## CrAlF6 [R-3], neutral Cu interstitial, 32-atom cell
HSE results
calculated max. energy gap near EF: 2.605 eV
calculated energy separation between the highest filled and lowest empty states: 0.000 eV
net magnetic moment of the simulation cell (spin only): 13 μB
largest local magnetic moment (spin contribution): 2.828 μB

## In3AlP3Sb [Cm, No. 8], neutral P_Al center, 32-atom supercell
HSE results
calculated max. energy gap near EF: 0.376 eV
calculated energy separation between the highest filled and lowest empty states: 0.376 eV

## HfS2 [Fd-3m, No. 227], neutral V_Hf center, 24-atom supercell
HSE12s results
remark: doubtful: the cell, or its vacuum, may be too small for this result
calculated max. energy gap near EF: 1.861 eV
calculated energy separation between the highest filled and lowest empty states: 1.861 eV
experiment: undoped HfS2 (phase not stated): band gap 1.96 eV (single crystal, 298 K, indirect, E perpendicular to c, optical transmission)

## CaB2SiO6 [R-3, No. 148], S_O center, S doping level: 4.17%
HSE results
calculated max. energy gap near EF: 5.981 eV
calculated energy separation between the highest filled and lowest empty states: 5.981 eV

## MgMoF5 [C2/c, No. 15], neutral V_Mg center, 28-atom supercell
GGA-PBEsol results
remark: not the ground state
calculated max. energy gap near EF: 0.645 eV
calculated energy separation between the highest filled and lowest empty states: 0.000 eV

## monoclinic AlNbO4 [C2/m], Au substituting for Al, 1 in 6
GGA-PBEsol results
calculated max. energy gap near EF: 1.701 eV
calculated energy separation between the highest filled and lowest empty states: 1.701 eV

## Zr2PtS6 [P-3m1], Ga substituting for Pt, 1 in 4
r2SCAN+D3(BJ) results
remark: doubtful
calculated max. energy gap near EF: 0.489 eV

## B6P2AsSb3 [P3m1, No. 156], neutral V_Sb center (site 1 of 3), 48-atom supercell
HISS results
calculated max. energy gap near EF: 0.594 eV
calculated energy separation between the highest filled and lowest empty states: 0.594 eV
net magnetic moment of the simulation cell (spin only): 1 μB
largest local magnetic moment (spin contribution): 0.398 μB